DFT results

According to r²SCAN+U, Mg6ZnFeO8 (magnesium zinc iron oxide) (space group Cmmm, no. 65) has a pressure derivative of the band gap of 32.7 meV/GPa, a calculated hydrostatic deformation potential of the gap (dE_g/dlnV) of -5.62 eV, a logarithmic volume derivative of the magnetic moment of 0.08 and a bulk modulus (K) of 172 GPa.
According to r²SCAN+rVV10, C15H15Br2NO4 (space group P-1, no. 2) has a mean Bader atomic volume of carbon of 8.5 Å³, a mean Bader atomic volume of hydrogen of 6.7 Å³, a mean Bader atomic volume of oxygen of 16.1 Å³, a mean Bader atomic volume of nitrogen of 11.1 Å³ and a mean Bader atomic volume of bromine of 35.4 Å³.